1. Ta2CuO6 in Immm, tungsten atom occupying a tantalum lattice site (W(Ta)), 1/8 substitution: r2SCAN+D3(BJ)-ATM substitution energy E_sub 2.43 eV
2. Ni2YMgSi2 in P-3m1, (10-10) slab, 10.5 Å thin film: r²SCAN density of states within about 0.2 eV of the Fermi energy 0.626 states/eV per atom
3. Zn3HgCdSe5 in Cm: r²SCAN (remark: doubtful) optical constant k at λ = 589 nm 0.277
4. MoRbCl6 in R-3m: SevenNet-0 (machine-learned potential) (remark: doubtful: it relaxed to a cell whose proportions differ from the given one's by over 8%) average volume per atom 31.8 Å³/atom
5. Mo3V3B4 in C2, niobium atom occupying a vanadium lattice site (Nb(V)) (6-fold site), 1/9 substitution: r²SCAN a-axis length 8.269 Å, b lattice parameter 8.309 Å, lattice parameter c 3.115 Å, mean dopant–neighbour distance over the 6 closest atoms 2.358 Å, volumetric strain based on volume per atom 1.504 %
6. GaInAuCa in C2/m, (100) slab, 15.6 Å thin film: BEEF-vdW calculated energy band gap 0.00 eV
7. Al2YbGe2 in P-3m1: r²SCAN (remark: doubtful) density of states within about 0.2 eV of the Fermi energy 1.744 states/eV per atom
8. Hf6Ta4Ga5Ge in C2, middle pair: r2SCAN+D3(BJ)-ATM+SOC (remark: doubtful: it includes the strain energy of another functional's geometry) energy of the pair relative to the two isolated defects 0.044 eV
9. VTiO4 in Pmma, (100) slab, 3.8 Å thin film: PBEsol+DMFT largest screened d-shell local moment in the paramagnetic phase 0.645 μ_B, maximum equal-time d-shell moment 1.592 μ_B, effective mass enhancement 2.048
10. AlB2-type YB2, (10-11) slab, 15.9 Å thin film: DFT-LDA calculated energy band gap 0.00 eV; vs experiment: bulk YB2 (P6/mmm): band gap = 0 eV (metallic, no gap)
11. Ru3Ga2Al in Cmmm, (010) surface, 12.7 Å film: PET-OMat-S (machine-learned potential) surface energy γ 1.60 J/m2
12. ScZrNi4Ga2 in Amm2: BEEF-vdW density of states within about 0.4 eV of the Fermi energy 0.638 states/eV per atom
13. In8PAs6Sb in Pmm2, neutral In vacancy (next to 2 As, 1 P and 1 Sb), 32-atom cell: r²SCAN mean radial displacement of the defect's first coordination shell (positive outward) -0.650 Å, maximum host-atom displacement 2.355 Å
14. ZnCaGe2N4 in I-4: GGA-PBEsol mean clamped-ion dielectric constant 6.119, n_∞ (orientational average) 2.474
15. La4Pt3Au in Pmm2, neutral Pt-on-La antisite (next to 7 Pt), 32-atom cell, from the pure elements: r2SCAN+SOC (remark: doubtful: it includes the strain energy of another functional's geometry) E_form 2.38 eV
16. InCdRbI4Br2 in C2: r²SCAN G_Hill 4.64 GPa, aggregate Young's modulus Y (VRH) 12.44 GPa, energy relative to the composition-weighted average of RbCdInBr6 and RbCdInI6 in their P312 forms -0.768 meV/atom, Hill-averaged Poisson ratio 0.339, polycrystalline longitudinal sound velocity 2.119 km s⁻¹, transverse sound velocity v_t of the polycrystalline aggregate 1.045 km s⁻¹
17. Mn2FeC6N6 in P-31m, neutral N vacancy, 30-atom cell: r²SCAN net μ_spin per cell 3 μ_B, maximum atom-resolved spin moment 4.448 μ_B
18. VSrO3 in P2_1/m, (010) slab, 4.0 Å thin film: HSEsol CBM depth below vacuum 1.30 eV
19. AlW2V3 in P4/mmm, (110) slab, 8.8 Å thin film: GGA-PBEsol work function φ 4.92 eV
20. VPd2, (100) film, about 12 Å thick, with Ni for the outermost Pd: r²SCAN work function φ 4.41 eV
21. InTe in R-3m, sheet, 1 layer: r2SCAN+D3(BJ) energy of cleavage 0.24 J/m2
22. MoZrN2 in R-3, niobium atom occupying a zirconium lattice site (Nb(Zr)) (site 2 of 2), 1/12 substitution: r2SCAN+SOC substitution energy E_sub 0.81 eV
23. MoNbS2Se2 in Pm, phosphorus atom occupying a selenium lattice site (P(Se)) (site 4 of 4), 1/8 substitution: r2SCAN+D3(BJ) substitution energy E_sub 1.61 eV
24. W3MoSe3Te5 in P3m1, Pt substituting for W (next to 6 Se), 1 in 9: r²SCAN (remark: doubtful: the moment doesn't fit the electron count, so bands are partly filled on this k-mesh) net μ_spin per cell 1.858 μ_B, maximum atom-resolved spin moment 0.633 μ_B
25. In6Pd6Ca in C2/m, neutral indium-on-palladium antisite (In(Pd)) (site 1 of 2), supercell of 26 atoms: r²SCAN mean radial displacement of the defect's first coordination shell (positive outward) 0.056 Å, maximum host-atom displacement 0.202 Å
26. rock-salt BaO in Fm-3m, arsenic atom occupying an oxygen lattice site (As(O)), 1/16 substitution: GGA-PBEsol calculated largest energy gap near the Fermi level 1.056 eV, calculated gap between the highest occupied and lowest unoccupied levels 0.000 eV; vs experiment: undoped BaO (rocksalt, Fm-3m): band gap = 4.0 eV
27. Au3In2Sb in Cmcm: HISS calculated energy band gap 0.00 eV
28. MgCd2Hg2S5 in Imm2, neutral S interstitial, 30-atom cell, from the pure elements: HSE (remark: doubtful: it includes the strain energy of another functional's geometry) E_form 1.56 eV
29. CaCuSn in P-62m: r2SCAN+D3(BJ) average volume per atom 21.2 Å³/atom
30. Ta3HfC4 in I4/mmm, neutral hafnium vacancy (V(Hf)), 32-atom supercell, referenced to the pure elements: HSE (remark: doubtful: it includes the strain energy of another functional's geometry) E_form 5.70 eV
31. Nb2PdTe6 in C2/m: HSE06+D3(BJ) (remark: doubtful: it includes the strain energy of another functional's geometry) formation energy per atom -0.48 eV per atom
32. InZr3 in I4/mmm, tantalum atom occupying a zirconium lattice site (Ta(Zr)) (site 1 of 2), 1/27 substitution: GGA-PBEsol density of states within about 0.4 eV of the Fermi energy 0.978 states/eV per atom